Crystal  Symmetry  System  Theory  Result
Li3MoO3F3  R3  at 3 GPa  r2SCAN  static permittivity 8.9
B3As2Sb  I-4m2  -  PBEsol on HSE06 bands + spin-orbit coupling  electron mobility at 300 K (mean over directions) 1092 cm²/(V s); electron mobility at 300 K (in the basal plane) 1495 cm²/(V s); electron mobility at 300 K (along c) 287.7 cm²/(V s); electron mobility at 300 K (in the strained plane, on average) 1495 cm²/(V s); electron mobility at 300 K (normal to the strained plane) 287.7 cm²/(V s); hole mobility at 300 K (mean over directions) 4663 cm²/(V s)